With RS-DDH, we obtain for Al_Sn (site 1 of 2) in NaLiSn2Br6 in R3 (1 in 6) a computed widest gap near the Fermi level of 2.665 eV, a computed gap between filled and empty levels of 2.665 eV, a net spin moment of the cell of 1 μB and a largest spin moment on one atom of 0.293 μB.
Calculations on neutral Va_W (site 4 of 4) in V5W11 in P4/mmm (32-atom cell, V-rich) with r2SCAN+SOC yield a formation energy of 4.12 eV.
With DFT-r2SCAN, we obtain for a neutral P vacancy (site 4 of 4) in InAl4P4Sb in R3m (40-atom cell) (remark: doubtful: the moment doesn't fit the electron count, so bands are partly filled on this k-mesh) a net spin moment of the cell of 0.778 μB and a largest spin moment on one atom of 0.085 μB.
Calculations on Ta substituting for V in Y2VIr3 in R-3m (1 in 4) with PET-OMAD-S (machine-learned potential) yield a substitution energy of -0.20 eV.
With DFT-PBEsol, we obtain for Al_Zn (12-fold site) in Sc2Cu2Zn3 in C2/m (1 in 12) a substitution energy of -0.21 eV.
With r2SCAN+SOC, we obtain for a TiAuAl(11-20) slab in P-6m2 (4.3 Å film) (remark: doubtful: it includes the strain energy of another functional's geometry) a surface energy of 1.68 J/m2.
With DFT-PBEsol, we obtain for a Rh2CoSn(100) slab in I4/mmm (6.0 Å film) a work function of 4.67 eV.
Calculations on Ta5W4 in I4/mmm with EAM (force field) yield a shear modulus (Hill average) of 98.07 GPa, a Young's modulus (Hill average) of 258.4 GPa, an elastic constant C11 of 338.8 GPa, an elastic constant C12 of 186.1 GPa, an elastic constant C13 of 183.5 GPa and an elastic constant C33 of 336.4 GPa.